According to DFT-PBEsol, In diffusion along the coincidence interface of Ir(111) with Ti-terminated TiN(111) (matched at 16:13 surface cells, rotated by 13.9°, TiN strained by 0.8% and 0.8%) (remark: the same calculation in r2SCAN missed its lab check; an idealized interface; metastable, as the host can rebuild around the defect) has an E_m of the In–vacancy complex on Ir sites, ∥ [-101] of 2.69 eV and an E_m of the In–vacancy complex on Ir sites, ∥ [1-21] of 2.69 eV.